NbPtIn (space group P-62m) by v2-sregTM → density of states N(E) averaged over approximately EF ± 0.2 eV 0.797 states/eV per atom
Si4CSn3 (space group Pmm2) by DFT (PBEsol) → density of states N(E) averaged over approximately EF ± 0.2 eV 0.204 states/eV per atom
Ir3Rh (space group I4/mmm) by DFT (PBEsol) → density of states N(E) averaged over approximately EF ± 0.2 eV 0.997 states/eV per atom, mean magnitude of the group velocity on the Fermi surface 5.608 10⁵ m/s
Al4Bi3Sb (space group I4mm) by HSE06 hybrid DFT (remark: doubtful: it relaxed to a cell whose proportions differ from the given one's by over 8%) → density of states N(E) averaged over approximately EF ± 0.2 eV 0.110 states/eV per atom
Ba2Li3Se2Te2 (space group I4/mmm) by r2SCAN meta-GGA → density of states N(E) averaged over approximately EF ± 0.2 eV 0.178 states/eV per atom
LiSe8 (space group Cm) by LAK (remark: doubtful: the average over energy may be far from the value at the Fermi level itself, and can even change the other way) → density of states N(E) averaged over approximately EF ± 0.2 eV 0.251 states/eV per atom
ZrNi4Sb (space group F-43m), under biaxial strain of +2.4% in the (001) plane, other dimensions fixed by r2SCAN meta-GGA → density of states N(E) averaged over approximately EF ± 0.2 eV 0.343 states/eV per atom, spin polarisation in the vicinity of the Fermi level -67.01 %, largest atomic spin magnetic moment 0.332 μ_B
TaWIrNi5 (space group Amm2) by DFT (PBEsol) → density of states N(E) averaged over approximately EF ± 0.2 eV 0.686 states/eV per atom
Pd4Ag2Hg (space group Immm) by r²SCAN+SOC → density of states N(E) averaged over approximately EF ± 0.2 eV 0.580 states/eV per atom
HfZr4C4N (space group I4/mmm) by DFT-LDA → density of states N(E) averaged over approximately EF ± 0.2 eV 0.165 states/eV per atom
In2AlP3 (space group C2/m) by v2-sregTM (remark: doubtful) → density of states N(E) averaged over approximately EF ± 0.2 eV 0.307 states/eV per atom
TiRu3 (space group Pm-3m) by DFT (PBEsol) → density of states N(E) averaged over approximately EF ± 0.2 eV 1.157 states/eV per atom, mean magnitude of the group velocity on the Fermi surface 4.315 10⁵ m/s, Young's modulus (Voigt–Reuss–Hill average) 308.9 GPa, C11 380.1 GPa, C12 220.7 GPa, C44 152.9 GPa